Simulation summary

Ge2H6BrCl (Pmc21); r²SCAN+D4; net magnetic moment μ: 0.00 μB per atom